Calculated properties

DFT-r2SCAN gives indium gallium aluminum arsenide (InGaAl6As8) (#1) (remark: doubtful: it includes the strain energy of another functional's geometry) a mixing enthalpy with respect to Cc GaAl3As4 and Cc InAl3As4 of 1.822 meV atom⁻¹.